Formula, Method, Pd–Pd nearest-neighbor distance [Å], Distance between the nearest palladium and platinum atoms [Å]
L12 Pd3Pt, r²SCAN, 2.77, 2.77